DFT results

We ran r2SCAN+rVV10 and r2SCAN on 1T-PtS2 (space group P-3m1) and found that its strongest Raman line is 305 cm-1, its strongest Raman line percent of area is 63, its strongest Raman line efficiency is 93000 ×10⁻⁹ per cm per sr, its total Raman efficiency is 150000 ×10⁻⁹ per cm per sr and its mean electronic permittivity is 14.92. Experiment gives CdS (P63mc) an electronic permittivity of 5.26. We ran r2SCAN+rVV10 and r2SCAN on CdS (space group R3m) and found that its strongest Raman line is 247 cm-1, its strongest Raman line percent of area is 32, its strongest Raman line efficiency is 48 ×10⁻⁹ per cm per sr, its total Raman efficiency is 150 ×10⁻⁹ per cm per sr and its mean electronic permittivity is 5.42. When La4Bi2O9 (space group P1) is calculated with r2SCAN, the strongest Raman line is 84 cm-1, the strongest Raman line percent of area is 11, the strongest Raman line efficiency is 110 ×10⁻⁹ per cm per sr, the total Raman efficiency is 950 ×10⁻⁹ per cm per sr and the mean electronic permittivity is 4.08. We ran r2SCAN on orthorhombic Ba2In2O5 and found that its strongest Raman line is 590 cm-1, its strongest Raman line percent of area is 54, its strongest Raman line efficiency is 460 ×10⁻⁹ per cm per sr, its total Raman efficiency is 850 ×10⁻⁹ per cm per sr and its mean electronic permittivity is 4.16. We ran r2SCAN on matlockite PbClF and found that its strongest Raman line is 163 cm-1, its strongest Raman line percent of area is 38, its strongest Raman line efficiency is 170 ×10⁻⁹ per cm per sr, its total Raman efficiency is 460 ×10⁻⁹ per cm per sr and its mean electronic permittivity is 4.28. When pyrochlore Lu2Ge2O7 is calculated with r2SCAN, the strongest Raman line is 570 cm-1, the strongest Raman line percent of area is 43, the strongest Raman line efficiency is 63 ×10⁻⁹ per cm per sr, the total Raman efficiency is 150 ×10⁻⁹ per cm per sr and the mean electronic permittivity is 4.10. We ran r2SCAN on Mg4P6ON12 (space group I-43m) and found that its strongest Raman line is 745 cm-1, its strongest Raman line percent of area is 49, its strongest Raman line efficiency is 79 ×10⁻⁹ per cm per sr, its total Raman efficiency is 160 ×10⁻⁹ per cm per sr and its mean electronic permittivity is 3.64. When Ga4GeS7 (space group Pc) is calculated with r2SCAN, the strongest Raman line is 268 cm-1, the strongest Raman line percent of area is 18, the strongest Raman line efficiency is 490 ×10⁻⁹ per cm per sr, the total Raman efficiency is 2800 ×10⁻⁹ per cm per sr and the mean electronic permittivity is 5.47.